DFT results

At the B3LYP-D4/C-PCM level, Si-N bond breaking by acid hydrolysis (H₃O⁺ in water, Si3N4 cluster model SiF₃-NHSiH₃) (4 extra explicit H2O, [etchant] = 1 M, associative pathway) (remark: this method missed its lab check; probably too high, as the hydronium must stay beside the bond; ωB97M-V's Si-N barriers are far below those from measured etch rates) shows a Gibbs energy change at 25 °C on going from the structure at the foot of the ωB97M-V barrier to the one at its top of 40.2 kJ/mol.
At the r2SCAN+rVV10 level, Hf₀.₅Zr₀.₅O₂:(Si,Ce) in the polar Pca2₁ phase, on 6.25% and 6.25% of cation sites respectively (mechanically free, single Hf₁₄Zr₁₄Si₂Ce₂O₆₄ SQS, monodomain, long axis as 1, polarization as 3, sign of P taken from the fluorite reference) (remark: not checked against measurements) shows an elastic stiffness C11 of 301 GPa, an elastic stiffness C22 of 342 GPa, an elastic stiffness C33 of 347 GPa, an elastic stiffness C23 of 116 GPa, an elastic stiffness C13 of 102 GPa and an elastic stiffness C12 of 118 GPa.
At the r2SCAN level, a freestanding 0.71 nm thick membrane with (0001) surface orientation, made of hexagonal WC (P6̄m2) (5 atomic planes, W termination on each side, ordered F adsorption on the top surface at 6.8 atoms nm⁻²) (remark: not checked against measurements) shows an adsorption energy per F atom relative to ½ F₂ (negative = bound, no ZPE) of -3.96 eV.
At the PBEsol level, the band of the bend of OH bonded to Ga and In (the highest in wavenumber of 4 such; one mode per cell) at the reacting site after the step O-H* + O-WF5* → (O)2WF4* + HF (earlier: WF6 binds at O-H and loses F as HF) on amorphous InGaZnO4 with 6.9 OH per nm² (1.2 nm² cell) (remark: such values missed their lab check in r2SCAN+rVV10; one small patch, and a learned potential made the glass; the product may have lower forms) shows a wave number (harmonic) of 1148 1/cm.
At the r2SCAN level, an O atom (bonded to 3 Ga; 3.98 Å from the defect) at interstitial H (charge -1; as H on metal; nearest metals Zn at 1.6 Å, Zn at 1.7 Å, Ga at 3.2 Å, Ga at 3.2 Å and Ga at 3.5 Å) in amorphous GaZnO_x (Ga/Zn = 1/1) (remark: such values missed their lab check; a learned potential made the glass; usually not the lowest form at this charge; includes a lasting rearrangement of the glass) shows a C_Q(¹⁷O) of 5.33 MHz and an asymmetry parameter of the nuclear quadrupole interaction of 0.32.
At the r2SCAN+rVV10 level, one He atom in In₂O₃ with an amorphous structure (remark: not checked against measurements; a learned potential made the glass; in some cells a lower path may be missing) shows an activation energy for permeation, from the gas phase to the top of the easiest path through the glass (median of 5 cells) of 1.80 eV, a permeation barrier including zero-point energy, from the gas phase to the top of the easiest path through the glass (median over 5 cells) of 1.89 eV, a median E_a for diffusion (highest transition state on the easiest route through the glass vs. the most stable site, n = 5 cells) of 1.42 eV and a diffusion activation barrier E_D with zero-point vibrational energy (deepest well to the highest point on the easiest path through the amorphous matrix, median for 5 cells) of 1.45 eV.
At the rev-vdW-DF2//r2SCAN+rVV10 level, the reaction Cu(py)* + pyridine(g) → Cu(py)2* (py = pyridine) at a top Cu atom (originally bonded to 3 Cl) on (110) CuCl surface (1.60 nm² surface cell) (remark: not checked against measurements; the whole slab distorted, so it may not be the real surface) shows a ΔE_uptake of the ligand of -0.87 eV.
At the r2SCAN level, B substituting for Si at the Σ9 (221)[1-10] symmetric tilt grain boundary in diamond-cubic Si (Si site at 1.2 Å from the boundary plane, net charge 0, 1 solute/1.33 nm²) (remark: not checked against measurements; its zero is rough, as the thin grains aren't like the bulk; a carrier is delocalized, so it depends on the cell's size) shows a ΔE_seg (bulk Si substitutional reference, negative = exothermic segregation) of -0.14 eV.
According to PBEsol on HSE06 geometries, a substitutional tantalum impurity at the gallium site in beta-Ga₂O₃ (charge +1, spin 1/2, on the Ga site with 6 O at a mean 2.00 Å, about Cs symmetry, nucleus: Ga with 4 O at 1.82 to 1.89 Å, 3.49 Å from the atom with the most spin, mean of 2 alike) (remark: sensitive to the k-mesh) has a ⁶⁹Ga nuclear quadrupole coupling eQV_zz/h of 19.8 MHz and a net spin within the atom's Voronoi cell of 0.001 electrons.
At the PBEsol level, cubic Rh (Fm3̄m) (tensile axis ∥ [211], all other σ_ij = 0) shows a σ_true at 1% tensile strain of 4.46 GPa, a σ_true at 2.5% tensile strain of 10.5 GPa, a σ_true at 5% tensile strain of 18.9 GPa and a σ_true at 7.5% tensile strain of 25.2 GPa.
At the rev-vdW-DF2 level, solid-state Bi(O₂CCF₃)₃ (molecules joined by long bonds, space group P21/c, 4 formula units per primitive cell) (remark: this method missed its lab check on differences between like compounds; this functional's sublimation energies depend on the pseudopotentials) shows a sublimation energy excluding zero-point and thermal contributions of 155.8 kJ/mol, a sublimation enthalpy ΔH_sub at 298 K of 150.2 kJ/mol, an E(unrelaxed isolated molecule) − E(crystal per molecule) of 321.7 kJ/mol and a single-molecule energy change on optimisation in vacuo from the solid-state geometry of -166.0 kJ/mol.
At the HSE06-D3(BJ)//r2SCAN+rVV10 level, the ligand transfer F* + SiBr4 → Br* + SiFBr3, which hands Br to a top Zr atom (originally bonded to 6 F) on β-ZrF₄(1̄11) surface (1.80 nm² surface cell) (remark: r2SCAN+rVV10 missed its lab check on barriers) shows an energy barrier from the adsorbed state of 1.01 eV, a TS energy relative to separated reactants of 0.36 eV, a barrier for the reverse step, starting from the adsorbed products of 1.25 eV and an effective activation energy E_a,eff (largest uphill climb from any state to a later one, desorption included) of 1.01 eV.
According to B3LYP-D4/C-PCM with no outer waters, aqueous [Cr(C6H5O2)(H2O)4]²⁺ (octahedral, quartet, ligand bound by 1 phenolic O and 1 phenolic OH, protonated at coordinated phenolic O; ligand, in any protonation state: catecholate) has a highest ν_harm of 3793 1/cm.
According to BEEF-vdW on rescaled rev-vdW-DF2 geometries, Sc in place of one Pd atom in the top plane of the Pd(100) surface (remark: the same calculation in rev-vdW-DF2 missed its lab check on pure metals) has an E_f(Sc_Pd) with respect to solid Sc and Pd of -3.25 eV and a segregation energy ΔE_seg referenced to a like site 3.9 Å beneath the surface (negative values favour this site) of 0.47 eV.
According to r2SCAN+rVV10, HNMe2 adsorbed on α-cristobalite SiO2(101) with 4.9 Cl per nm² (adsorbed without dissociation, 0.61/nm²) (remark: not checked against measurements) has an adsorption energy (negative if bound) of -0.34 eV.
At the ωB97M-V/SMD//B3LYP-D4 level, the wet-etch step in which HF and H₃O⁺ cleave the Si-O bond of Si(CH₂CH₂CF₃)(OH)₂-OSiH₃, a cluster representing a low-κ film or a silane monolayer, in aqueous solution (with 3 extra water molecules treated explicitly, 1 mol L⁻¹ preassembled etchant, via an associative pathway) (remark: this method missed its lab check; in ωB97M-V/SMD it lies below a neighboring minimum, so is no barrier from that side) shows a G_rel of the 3rd TS (H transfer, T = 25 °C, zero at separated reactants) of 44.8 kJ/mol.
According to r2SCAN, Ar bound to the W vacancy in cubic WN (Pm3̄m) (Ar environment: 3 W + 7 N, off-lattice host N) has a partial charge on argon from Bader analysis of -0.08 e and an Ar Bader volume of 15.4 Å³.
At the RPBE//rev-vdW-DF2 level, the elementary step NH₃* → NH₂* + H* on CO-covered Mo(110) with 12.5 preadsorbed CO per nm² (surface cell area 1.12 nm²) (remark: not checked against measurements) shows a reaction energy for separately adsorbed reactants and products of 0.25 eV.
At the r2SCAN level, interstitial molybdenum (Moᵢ) diffusion in hexagonal NbB₂ (P6/mmm) shows a Mo magnetic moment in the lowest-energy configuration of 0 μB, a ground-state relaxation volume of 26.7 Å³ and a minimum Mo-B distance in the ground state of 2.02 Å.
According to LAK on r2SCAN geometries, the 12 Zn atoms in amorphous In-Ga-Zn oxide (In:Ga:Zn = 2:3:1) (defect-free, quenched sample 5) (remark: such values missed their lab check; a learned potential made the glass) has an average magnitude of the ⁶⁷Zn quadrupole coupling constant C_Q over all Zn atoms of 21.5 MHz, a site-averaged magnitude of the ⁶⁷Zn NMR quadrupolar coupling C_Q (8 sites with 4 O in the first coordination shell) of 24.2 MHz and a site-averaged magnitude of the ⁶⁷Zn NMR quadrupolar coupling C_Q (4 sites with 5 O in the first coordination shell) of 16.0 MHz.
According to LDA, (B_Mg)_2(N_O)_2 in rock-salt MgO, 16-f.u. cell (lowest arrangement found, stress-free, space group Cc, pseudocubic axes a ≤ b ≤ c, single domain at 0 K and fixed strain) (remark: not checked against measurements; the rock-salt cell is probably only metastable; r2SCAN+rVV10 misses the rise in permittivity seen in real (Be,Mg)O films) has a large-signal ε_r (E ∥ c, ±1 MV/cm) of 10.3, a P_ind along c (E = 1 MV/cm) of 0.82 μC/cm² and a c-axis energy storage density (ESD) at 1 MV/cm of 0.41 J/cm³.
At the r2SCAN level, single-layer AlInSe₂Te with the α-In₂Se₃ structure, layer sequence Se–Al–Te–In–Se from the bottom (centred-middle-anion AbCaB stacking, both metals sixfold, relaxed cell, referenced to the polar form with its fourfold metal below) (remark: not checked against measurements) shows an energy relative to the polar form of 67.32 meV per 5-atom cell.
At the TASK level, an interfacial N dangling bond backed by two Si and one Ga, with F added, in Si₃N₄ on the polar faces of Al₀.₂₅Ga₀.₇₅N (amorphous Si₃N₄ on Al₀.₂₅Ga₀.₇₅N(0001) (metal polarity), interface 1, 1.4 Å into the Si₃N₄) (remark: one site in one model; one charge is only metastable; the glass itself may hold the carrier; a lower structure may be missing; a nearby site is lower; a lower state of another sort isn't counted; the carrier is trapped on other atoms nearby; the same calculation in HSE06 missed its lab check) shows a +1/0 trap level above the Al₀.₂₅Ga₀.₇₅N valence band edge of 0.25 eV.
According to r2SCAN+rVV10, a shorted capacitor of polar (Pca21) Hf0.5Zr0.5O2 (001) between Mo(110) electrodes (8 cation planes thick, ordered alloy, bcc Mo strained to fit the film, abrupt single-domain model, polarization counted from cubic fluorite, with Ta in place of all the outermost cations and 1/2 O added for each outermost cation at its top interface, polarized toward the top interface) (remark: not checked against measurements) has a top-interface n-type SBH change from its stoichiometric value of -0.14 eV.